Formula  Case  Functional  Remark  C_Q(⁶⁷Zn) [MHz]  Quadrupolar asymmetry
amorphous InGaZnO4 of low density (4.75 g/cm³)  Zn atom (bonded to 4 O at 1.92 to 2.04 Å), defect-free, quenched sample 5  r2SCAN meta-GGA  such values missed their lab check; a learned potential made the glass  30.3  0.62